DFT results

r2SCAN predicts that Ca2Si [Fm-3m] has a heat capacity per unit mass at constant volume and 298 K of 0.648 J g⁻¹ K⁻¹.
r2SCAN+U gives LiCrP2O7 [P21] a heat capacity per unit mass at constant volume and 298 K of 0.740 J g⁻¹ K⁻¹.
r2SCAN predicts that YMgGaS4 [Imma] has a heat capacity per unit mass at constant volume and 298 K of 0.509 J g⁻¹ K⁻¹.
r2SCAN+rVV10 predicts that C4H14MnN8O6 [P-1] has a heat capacity per unit mass at constant volume and 298 K of 1.09 J g⁻¹ K⁻¹.